ordered ZnSe₀.₅Te₀.₅ (P4̄m2), neutral antisite Se on the Te sublattice (Se_Te), vs. pure elements, 32 atoms/cell by PBEsol+D3(BJ) (remark: doubtful: it includes the strain energy of another functional's geometry) -> E_form -0.68 eV
ZnNaAs (P4/nmm), neutral Zn self-interstitial (Znᵢ), vs. pure elements, 24 atoms/cell by revPBE+D3(BJ) (remark: doubtful: it includes the strain energy of another functional's geometry) -> E_form 1.89 eV